| formula | space group | system | theory | remark | result |
|---|---|---|---|---|---|
| hydrogen-passivated Si0.5Ge0.5(100)-2×1 surface with a single H bonded to every dimer atom | - | etch step (*Ge)2(*SiH)GeH + NF2(g) → (*Ge)2(*SiH)Ge• + NHF2(g) (NF2• taking H), simulation box with 1.22 nm² in-plane area | HSE06-D3(BJ)//r²SCAN+rVV10 with a CCSD(T) cluster correction | not checked against measurements; one random arrangement of the alloy | adsorption energy E_ads before reaction (negative = exothermic) -0.11 eV; ΔE (separated reactants → separated products) -0.18 eV; reaction energy ΔEr (free reactants to adsorbed products, desorption excluded) -0.36 eV; desorption energy of the gas-phase product 0.18 eV |
| elementary step CH2C(O)CHC(CH)O* + * → CH2C(O)CHC(C)O* + H* on Co(0001) | - | - | harmonic transition-state theory on rev-vdW-DF2 | this method missed its lab check on barriers | log₁₀ of the forward rate constant kf (s⁻¹) at 200 °C 7.7; log₁₀ of the forward rate constant kf (s⁻¹) at 300 °C 8.7; log₁₀ of the forward rate constant kf (s⁻¹) at 400 °C 9.4; log10(k_rev/s⁻¹) at 300 °C, per site at unit coverages 8.7 |
| non-crystalline InGaZnO4 | - | O atom (bonded to 2 In and 1 Zn; 2.61 Å from the defect) at interstitial H (charge -1; as H on metal; nearest metals In at 1.8 Å, In at 2.0 Å, Ga at 3.0 Å, Ga at 3.0 Å and In at 3.1 Å) | r2SCAN meta-GGA | not checked against measurements; a learned potential made the glass; usually not the lowest form at this charge; includes a lasting rearrangement of the glass; without the cell's charged background, about 0.2 eV higher per unit of positive charge; with the core hole its sign may differ | initial-state ΔBE(O 1s) vs. the O mean in the defect-free film -0.58 eV; change in the atom's initial-state O 1s binding energy on introducing the defect -0.44 eV |
| Br adsorbed on clean Si(100)-p(2×2) with tilted dimers, 6.8 atoms/nm² | - | reaction 1/2 Br2(g) → Br(surface), periodic surface cell, 1.18 nm² in area | RPBE//r²SCAN+rVV10 | r2SCAN+rVV10 missed its lab check on metals | average reaction energy from zero to this coverage -1.92 eV; mean energy of reaction for raising the coverage from 5.1 per nm² to this value -1.81 eV |
| IrAl | Pm-3m, cubic | freestanding [110]-oriented nanowire, 0.57 nm in diameter,, longitudinal transport at 300 K, one 8-atom Al4Ir4 unit per period | RPBE on rescaled r²SCAN geometries | not checked against measurements; gapped, so only thermal carriers conduct and the value is very unsure | ballistic conductance Gb 0.154 G₀; ballistic conductance per unit cross-sectional area 0.0460 ×10¹⁵ S/m²; ballistic conductance per area normalized to the bulk value 0.143; (σ/τ)/(σ/τ)_bulk at equal constant τ 0.0322 |
| LaCuSb2 | P4/nmm, tetragonal | r2SCAN-relaxed structure | HSE06 hybrid DFT | without dispersion, so weakly bound layers or chains may lie too far apart | average carrier speed at the Fermi level 11.2 ×10⁵ m/s |
| an N vacancy near the interface of Si3N4 on the polar faces of GaN | - | 3.7 Å into the amorphous Si3N4 from interface 1, the Ga face, (0001), of GaN against Si3N4, at a site bonded to 3 Si | r2SCAN meta-GGA | one site in one model; shallow levels aren't counted; the defect moves or rebonds away from this site; includes a wider rearrangement of the stack | stable defect charge at EF − EV = 0, with EV that of GaN 1 e; stable defect charge state at EF = EC of GaN -1 e |
| step with initial state CO* and final state C* + O* on Mo (321) | - | - | rev-vdW-DF2 | - | TS C···O distance (bond cleavage) 1.81 Å; magnitude of the imaginary vibrational wavenumber at the saddle point, slab kept rigid 519 1/cm; net atomic Bader charges summed over the adsorbate in the transition state -1.70 e; zero-point energy contribution to the forward activation barrier -0.04 eV |
| PtTl2 | I4/mcm | r2SCAN structure | r²SCAN + Boltzmann transport with a constant relaxation time | this method missed its lab check on Hall coefficients for a constant mean free path; a component's sign depends on the scattering that is assumed | ordinary low-field Hall coefficient RH for B ∥ a at 295 K (negative for electrons) 1.26 ×10⁻¹⁰ m³/C; low-field ordinary RH (295 K, H ∥ c) -2.97 ×10⁻¹⁰ m³/C; ordinary Hall effect (OHE) coefficient averaged over orientations at 295 K (weak field, negative for electrons) -0.150 ×10⁻¹⁰ m³/C |
| Si3Ge (P-4m2) with Ga on 4.17% of the Si sites (1.5×10²¹ cm⁻³) | - | ordered alloy, periodic array of neutral dopants, site beside 2 Si and 2 Ge, at the undoped r2SCAN lattice, site symmetry mm2, no spin-orbit coupling | LAK on r²SCAN geometries | not checked against measurements; another form is close in energy, and other methods may prefer it | energy of the conduction valley at 0.33 of the way from Γ to Z relative to the band edge (undoped host) 0.156 eV; change on doping in the energy of the conduction valley at 0.33 of the way from Γ to Z relative to the band edge 0.003 eV |
| single molybdenum atom on the (110) face of rhodium | - | - | r²SCAN+rVV10 | this method missed its lab check on barriers; the adatom is metastable, as it's lower once it enters or rearranges the surface; the slab's magnetism may be an artefact | hopping barrier along the easiest diffusion direction 0.357 eV; activation energy for surface diffusion by hopping, second-lowest-barrier direction 1.681 eV; E_exch, barrier for swapping with a top-layer atom 0.345 eV |
| clean (100) surface of TiN | - | reaction SiH(NMe2)3 → SiH(NMe2)2* + NMe2* (dissociative adsorption), slab model with a 1.16 nm² lateral cell | r²SCAN+rVV10 | not checked against measurements; its electronic state is in doubt | E_ads before reaction (negative = bound) -1.38 eV; ΔE_rxn from the separated reactants to the product -1.25 eV; reaction energy for the lowest-energy site found, from separated reactants to product -1.48 eV |
| Cu(111) (clean surface) | - | ordered monolayer of the thiol C6H6S (R-SH → RS* + ½ H2, R = phenyl), molecules packed at 4.55 per nm², 2 to a cell | BEEF-vdW on rev-vdW-DF2 geometries | not checked against measurements; without the metal adatoms that real thiolates bind | monolayer formation energy per molecule from the uncoated substrate and the vapor (negative values favorable) -0.84 eV |
| amorphous Al2O3 with 7.2 OH per nm² | - | reaction O-[C3H9Si]* + MoCl5 → O-MoCl4* + [C3H9Si]Cl at a full inhibitor layer of (dimethylamino)trimethylsilane (bound by SiMe3(NMe2) + H* → SiC3H9* + C2H7N; 2.7 per nm²), 1.11 nm² cell | optB88-vdW//r²SCAN+rVV10 | not checked against measurements; one patch of a glass that a learned potential made; the slab has a lower form | ΔETS (vs. separated reactants) 0.58 eV; activation energy Ea referenced to the adsorbed state 1.47 eV; energy change of reaction from isolated reactants to adsorbed products -1.23 eV; ΔE_rxn (separated reactants → separated products) -0.53 eV |
| 4H-silicon carbide | - | scandium-for-silicon substitution adjacent to the carbon self-interstitial, 4H polytype, charge -2, Cs symmetry, local vibrational mode: the 3rd highest of 3, in a phonon gap | r2SCAN meta-GGA | - | squared amplitude of the normalized mass-weighted eigenvector on a Si atom 1.86 Å from the defect C 0.19; mode kinetic energy fraction on the defect C 0.17; E_kin(atom)/E_kin(mode) for one C at 1.38 Å from the defect C 0.15; squared amplitude of the normalized mass-weighted eigenvector on a Sc atom 2.10 Å from the defect C 0.08; kinetic energy fraction of the mode localized on a C atom near the defect 0.06 |
| cyclo[CCCHCHCH] adsorbed on Ni-terminated δ-Ni2Si(100) (axes b < a < c) | - | - | RPBE//rev-vdW-DF2 | the same calculation in rev-vdW-DF2 missed its lab check | formation energy relative to CH4(g) and H2(g) 7.43 eV |